Calculated properties

NiZnAl$_{4}$ (P4/mcc) (spin-orbit: if heavy) was studied in r2SCAN with the coupling to phonons, where its γ (r2SCAN, with SOC correction if any) equals 7.24 mJ/(mol K²).